Simulation summary

## bcc Mo(110)/S (3.6 atoms/nm²)/bcc Mo(110) interface, bottom-to-top order, close-packed directions parallel
r2SCAN results
remark: an idealized interface
Bader charge transfer per unit area, S (positive when the S donates electrons): -3.8 e/nm²